rutile TiO2 [P42/mnm], Os on Ti's site, charge +4
functional: r2SCAN meta-GGA
remark: such values missed their lab check, which had only other elements
initial-state Ti 2p BE shift vs. the perfect crystal (avg. of 2 atoms, 3.1 Å from defect center): 0.01 eV
initial-state ΔBE(Ti 2p) vs. defect-free crystal (single atom at r = 3.7 Å from defect center): -0.16 eV